Simulation summary

Within DFT (r2SCAN), Pt5Al3 in Pbam is found to have a net magnetization of 0.00 Bohr magnetons per atom. Cu2 Lu6 Sn1 in No. 71 was studied in DFT (r2SCAN), where its net magnetization equals 0.00 Bohr magnetons per atom. La1 Nb1 O6 Ti1 in No. 8 was studied in DFT (r2SCAN), where its net magnetization equals 0.00 Bohr magnetons per atom. Rb2LiAlH6 in P-3m1 was studied in DFT (r2SCAN), where its net magnetization equals 0.00 Bohr magnetons per atom. Within DFT-PBE, Ba1 Ge1 Hg1 Se4 in No. 40 is found to have a net magnetization of 0.00 Bohr magnetons per atom. Ba2 Cl1 Sb1 in No. 62 was studied in r2SCAN+rVV10, where its net magnetization equals 0.00 Bohr magnetons per atom. K3CrMn2P3 in C2/m was studied in DFT (r2SCAN), where its net magnetization equals 0.00 Bohr magnetons per atom. Bi3 Lu1 O4 Se2 in No. 38 was studied in HSE06+D3, where its net magnetization equals 0.00 Bohr magnetons per atom. Within DFT (r2SCAN), ThB12 in Fm-3m is found to have a net magnetization of 0.00 Bohr magnetons per atom. Within r2SCAN+rVV10, F2 O1 Pu1 in No. 194 is found to have a net magnetization of 1.00 Bohr magnetons per atom. Within DFT (r2SCAN), As2 Na1 Si2 in No. 12 is found to have a net magnetization of 0.00 Bohr magnetons per atom. Cl6 Cr1 Cs2 Sn1 in No. 15 was studied in r2SCAN+U+rVV10, where its net magnetization equals 0.00 Bohr magnetons per atom. Within DFT (r2SCAN), LiAlSi in F-43m is found to have a net magnetization of 0.00 Bohr magnetons per atom. orthorhombic strontium hafnate in No. 62 was studied in DFT (r2SCAN), where its net magnetization equals 0.00 Bohr magnetons per atom. B2 Ir3 Sc1 in No. 189 was studied in DFT-PBE, where its net magnetization equals 0.00 Bohr magnetons per atom. Within DFT-PBE, Se2 Sm1 Tl1 in No. 166 (remark: 4f moments left out) is found to have a net magnetization of 0.00 Bohr magnetons per atom. Ba2 Pd1 Te1 in No. 166 was studied in r2SCAN+rVV10, where its net magnetization equals 0.00 Bohr magnetons per atom. Within DFT (r2SCAN), Eu2 Ga3 Ge1 in No. 191 is found to have a net magnetization of 2.36 Bohr magnetons per atom. NaCoFeO4 in Pc was studied in r2SCAN+U, where its net magnetization equals 0.00 Bohr magnetons per atom. H1 Se1 Y1 in No. 194 was studied in DFT-PBE, where its net magnetization equals 0.00 Bohr magnetons per atom. C2 Ta1 Zr1 in No. 194 was studied in DFT (r2SCAN), where its net magnetization equals 0.00 Bohr magnetons per atom. Within r2SCAN+U, Ca1 Li1 O4 V1 in No. 74 is found to have a net magnetization of 0.00 Bohr magnetons per atom. MgRh2Ge in I4/mmm was studied in DFT (r2SCAN), where its net magnetization equals 0.00 Bohr magnetons per atom. H1 O1 Tb1 in No. 62 was studied in DFT-PBE (remark: 4f moments left out), where its net magnetization equals 0.00 Bohr magnetons per atom.